When the Zn(Al)–C(N) center in 2H-AlN (charge -1, spin 1/2, about C3v symmetry, nucleus: N with 4 Al at 1.88 to 1.92 Å, 2.97 Å from the atom with the most spin, mean of 3 alike) is calculated with DFT-HSE06, the ¹⁴N A-tensor eigenvalue of smallest magnitude is 4.09 MHz, the ¹⁴N A-tensor eigenvalue of intermediate magnitude is 4.15 MHz, the largest-magnitude principal component of the nitrogen-14 hyperfine interaction is 9.77 MHz and the core spin-polarisation contribution to the ¹⁴N Fermi contact term is -1.70 MHz. When the Mg(B)–C(N) center in c-BN (charge -1, spin 1/2, about C3v symmetry, nucleus: N with 4 B at 1.54 to 1.58 Å, 2.33 Å from the atom with the most spin, mean of 3 alike) is calculated with DFT-HSE06, the ¹⁴N A-tensor eigenvalue of smallest magnitude is 13.1 MHz, the ¹⁴N A-tensor eigenvalue of intermediate magnitude is 13.1 MHz, the largest-magnitude principal component of the nitrogen-14 hyperfine interaction is 22.4 MHz and the core spin-polarisation contribution to the ¹⁴N Fermi contact term is -2.66 MHz. We ran DFT-HSE06 on Pb on Si's site in beta-Si3N4 [P63/m] (charge -1, spin 1/2, about Cs symmetry, nucleus: N with 2 Si at 1.65 to 1.66 Å and 1 Pb at 2.15 Å, 2.15 Å from the atom with the most spin, mean of 2 alike) (remark: this charge is never the stable one) and found that its ¹⁴N A-tensor eigenvalue of smallest magnitude is 55.2 MHz, its ¹⁴N A-tensor eigenvalue of intermediate magnitude is 55.5 MHz, its largest-magnitude principal component of the nitrogen-14 hyperfine interaction is 83.7 MHz and its core spin-polarisation contribution to the ¹⁴N Fermi contact term is -8.57 MHz. When the Li(i)–Mn(Ga) center in α-GaN (charge +1, spin 2, about C1 symmetry, nucleus: N with 1 Li at 1.93 Å, 3 Ga at 1.95 to 1.99 Å and 1 Mn at 2.13 Å, 2.13 Å from the atom with the most spin) is calculated with DFT-HSE06, the ¹⁴N A-tensor eigenvalue of smallest magnitude is 4.27 MHz, the ¹⁴N A-tensor eigenvalue of intermediate magnitude is 4.82 MHz, the largest-magnitude principal component of the nitrogen-14 hyperfine interaction is 6.49 MHz and the core spin-polarisation contribution to the ¹⁴N Fermi contact term is -0.44 MHz.